{"formula": "As3Ga5Se3", "sg": "Pmm2, No. 25", "case": "Va_Se center, site 1b at 0 0.5 0.76", "xc": "r²SCAN+rVV10 with HSE06 band edges", "unpaired electrons (charge 0)": 0.00, "unpaired electrons (charge -1)": 1}